Calculated properties

Compound & Symmetry & Case & Theory & Mean density of states in a window of roughly ±0.2 eV centred on EF [states/eV per atom] \\
\hline
Y3RuAl3Sn2 & P-62m, no. 189 & - & r2SCAN+SOC & 0.284 \\
(10-11) MgPd6Ga8 surface & R-3, no. 148 & 11.8 Å film & HSE06 & 0.238 \\